Calculations on the (110) facet of CsCl-type ScCd (7.4 Å thin film) with WC yield a DOS within ~0.2 eV of EF of 1.265 states/eV per atom.
With GGA-PBEsol, we obtain for the (001) facet of ordered Hf₀.₄Ti₀.₆N (space group Immm) (22.9 Å thin film) an electron work function of 3.62 eV.
With GGA-PBEsol, we obtain for the (001) facet of MgZn₂O₃ (space group Immm) (13.5 Å thin film) an average distance from each atom to its closest neighbor of 2.078 Å, a distance between the top and bottom atomic planes of the slab of 11.85 Å and a smallest interatomic separation of 2.015 Å.
Calculations on C substituting for B in W2B (space group I4/mcm) (25% C) with GGA-PBE yield a DOS within ~0.4 eV of EF of 0.555 states/eV per atom.
With GGA-PBEsol, we obtain for CrTaN₂ (space group Cm) (remark: not the ground state) a volume per atom of 10.9 Å^3/atom.
Calculations on vanadium incorporated on the W sublattice (site 1 of 2) in SrCaW₂O₈ (space group I4̄) (1-in-4 replacement) with GGA-PBE yield a total magnetic moment per cell of 1 Bohr magnetons and a highest spin moment of any atom of 0.188 Bohr magnetons.
With DFT-LDA, we obtain for Ni incorporated on the Co sublattice (Ni_Co) in CoFe (space group P3̄m1) (biaxial ε∥ = +1.5% on (0001), 25% Ni) (remark: not the ground state; doubtful) a DOS within ~0.4 eV of EF of 1.558 states/eV per atom, a spin polarization ratio near the Fermi energy of -3.33 %, a total magnetic moment per cell of 1.448 Bohr magnetons and a highest spin moment of any atom of 1.378 Bohr magnetons.
Calculations on the (111) facet of L12 Fe₃Ga (6.2 Å thin film) with GGA-PBEsol yield a DOS within ~0.2 eV of EF of 1.173 states/eV per atom, a spin polarization ratio near the Fermi energy of -48.80 % and a highest spin moment of any atom of 2.387 Bohr magnetons.
Calculations on the (100) facet of alpha-tungsten trioxide (space group P4/ncc) (5.3 Å thin film) with GGA-PBE yield an electron affinity of 5.91 eV. In the lab, WO3 (P21/c) shows an electron affinity of 6.4 eV.
Calculations on a sheet of Al2SeS with GGA-PBEsol yield a lattice constant a of 3.630 Å and a thickness between the outermost atoms of 4.842 Å.
Calculations on a two-dimensional crystal of ordered Zn₀.₇₅Cd₀.₂₅Cl₂ (space group R3̄m) (1 monolayer) with GLLB-SC yield a theoretical energy gap of 7.07 eV.
Calculations on the (110) surface of MgTe (space group F-43m) (11.5 Å film) with r2SCAN meta-GGA yield a specific surface energy of 0.39 J/m^2.